Simulation summary

formula; system; theory; remark; Arrhenius activation energy of the reaction from the adsorbed state (250 °C) [eV]; log10 of the prefactor of the reaction from the adsorbed state in s⁻¹ (250 °C); log10 of the rate constant of the reaction from the adsorbed state in s⁻¹ (250 °C); log10 of the reverse rate constant in s⁻¹ (250 °C); log10 of the forward rate per site in s⁻¹, ignoring the reverse reaction (250 °C)
amorphous SiO2 with 4.1 OH per 100 Å² of surface; "reaction O-H* + Ru(C6H6)(chd) → O-Ru(C6H6)(chd·H)* (Ru(C6H6)(chd) = (benzene)(1,3-cyclohexadiene)ruthenium) at a full inhibitor layer of bis(dimethylamino)dimethylsilane (bound by SiMe2(NMe2)2 + H* → SiC4H12N* + C2H7N; 2.1 per nm²), at a gas pressure of 10 Pa, in a 1.45 nm² simulation cell"; transition-state theory on r2SCAN+rVV10; "not checked against measurements; one patch of a glass that a learned potential made; the slab has a lower form; with estimated vibrations"; 2.18; 12.5; -8.5; 6.3; -16.0